Computed values

Task: estimate the TPSS result for Pb2ZrSnO6 (lead zirconium tin oxide) (#160) (pressurized to 7.5 GPa) (remark: doubtful: it includes the strain energy of another functional's geometry).
Answer: ΔH relative to Fm-3m -20.58 meV/atom